compound  space group  system  method  remark  (+4/+2) thermodynamic transition level above the valence band edge [eV]  (+4/+2) thermodynamic transition level below the conduction band edge [eV]  (+2/+1) thermodynamic transition level above the valence band edge [eV]  (+2/+1) thermodynamic transition level below the conduction band edge [eV]  (+1/0) thermodynamic transition level above the valence band edge [eV]  (+1/0) thermodynamic transition level below the conduction band edge [eV]
zirconium titanate  P2/c  Zr self-interstitial  r2SCAN with HSE06 band edges  further charges may be stable  3.15  1.59  3.54  1.20  3.92  0.83